| Compound | Space group | Case | Functional | Remark | Result | experiment |
|---|---|---|---|---|---|---|
| tetragonal RuW<sub>2</sub>O<sub>6</sub> (ruthenium tungsten oxide) | P4<sub>2</sub>/mnm, tetragonal | - | r²SCAN | - | E<sub>form</sub> -1.86 eV per atom | - |
| tetragonal Th<sub>2</sub>PaP<sub>4</sub> (thorium protactinium phosphide) | I-42d, tetragonal | (211) surface plane | r²SCAN | - | surface energy 1.23 J/m2 | - |
| tetragonal Sr<sub>5</sub>Si<sub>2</sub>IF | I4/mcm, tetragonal | face: (0 0 1) | a learned potential, on slabs that it relaxed and DFT didn't | - | Wulff-averaged surface energy from slabs optimized by a machine learning interatomic potential without DFT relaxation 0.55 J/m2; Wulff area fraction of the main facet family from slabs relaxed with a machine-learning potential but not with DFT 32 %; Wulff shape flatness (MLIP-relaxed slabs, no DFT relaxation) 1.52; elongation of the Wulff construction from slabs optimized with a machine learning interatomic potential but not with DFT 1; ECS sphericity from MLFF-relaxed slabs without DFT relaxation 0.92; area fraction of {001} facets in the Wulff shape (MLIP-relaxed slabs, no DFT relaxation) 31 % | - |
| Y2Pd5Si2 | P4/mmm | - | r²SCAN | - | shear modulus μ 57 GPa; Young's modulus (Y) 150 GPa | - |
| tetragonal intermetallic Ir<sub>6</sub>BeZnGa<sub>4</sub> | P4mm, tetragonal | - | GGA-PBEsol | - | E<sub>form</sub> -0.42 eV per atom | - |
| tetragonal CuGaSiSe<sub>4</sub> | I-4, tetragonal | - | HSE | - | calculated lowest direct bandgap 2.66 eV; calculated band gap in the presence of spin-orbit coupling 2.57 eV; mass density 4.80 g cm⁻³; formation energy with respect to competing phases 18 meV/atom | CuGaSiSe4 (tetragonal): density 4.71 g/cm³ (calculated from X-ray cell) |
| monoclinic KTaSiO<sub>5</sub> | C2/c, monoclinic | - | r²SCAN | - | mass density 5.23 g cm⁻³; formation energy with respect to competing phases 57 meV/atom; cohesive energy of the solid 6.39 eV per atom | - |
| TiVSbO6 | P-421m | - | r²SCAN+U | the magnetic order is undecided | net magnetization 0.00 μ_B/atom | - |